Computed values

Task: estimate the r2SCAN+rVV10 result for NaCl(100) (Fm3̄m)/MgH₂(110) (P4₂/mnm), fit 2.
Answer: work of separation 0.295 J/m², shortest distance across 2.23 Å and interface dipole -0.987 eV

Q: What does r2SCAN+rVV10 give for Fm-3m AgCl(100) on I4/mmm Sr2TiO4(001)?
A: The work of separation is 1.10 J/m², the shortest distance across is 2.36 Å and the interface dipole is 2.34 eV.

Task: estimate the r2SCAN+rVV10 result for Ti₃AlN(111) (Pm3̄m)/BN(0001) (P6₃/mmc) (remark: this method failed a lab check: work of separation).
Answer: work of separation 0.450 J/m²

Q: What does r2SCAN+rVV10 give for CdZnTe₂(112) (P4̄m2) [zincblende (110)]/AgAlSe₂(101) (I4̄2d)?
A: The work of separation is 0.514 J/m², the shortest distance across is 2.46 Å and the interface dipole is -0.268 eV.

Q: What does r2SCAN+rVV10 give for P-4m2 Ga2AsP(100) [zincblende (110)] on F-43m GaP(110)?
A: The work of separation is 2.13 J/m², the shortest distance across is 2.34 Å and the interface dipole is -0.0299 eV.

Task: estimate the r2SCAN+rVV10 result for Ir(111) (Fm3̄m)/Fe₃C(010) (Pnma).
Answer: work of separation 5.22 J/m², shortest distance across 2.48 Å and contact potential 1.25 eV

Task: estimate the r2SCAN+rVV10 result for IrO₂(110) (P4₂/mnm)/CoSi₂(110) (Fm3̄m).
Answer: work of separation 3.10 J/m², shortest distance across 1.77 Å and contact potential 0.999 eV

Q: What does r2SCAN+rVV10 give for BiF₃(100) (Pnma)/InP(111)A (F4̄3m), fit 2?
A: The work of separation is 0.844 J/m², the shortest distance across is 2.15 Å and the interface dipole is 0.230 eV.

Q: What does r2SCAN+rVV10 give for InN(112̄0) (P6₃mc)/PbZrO₃(001) (Pbam)?
A: The work of separation is 2.44 J/m², the shortest distance across is 2.16 Å and the interface dipole is 0.699 eV.

Task: estimate the r2SCAN+rVV10 result for RbLuO₂(0001) (R3̄m)/RbTmO₂(0001) (R3̄m), fit 2.
Answer: work of separation 1.63 J/m², shortest distance across 2.88 Å and interface dipole -0.0624 eV

Q: What does r2SCAN+rVV10 give for SrO(100) (Fm3̄m)/RuP₂(101) (Pnnm)?
A: The work of separation is 1.07 J/m², the shortest distance across is 1.73 Å and the interface dipole is -3.48 eV.

Task: estimate the r2SCAN+rVV10 result for Pt₂Si(112) (I4/mmm)/PdCoO₂(011̄2) (R3̄m).
Answer: work of separation 1.90 J/m², shortest distance across 1.73 Å and contact potential 0.287 eV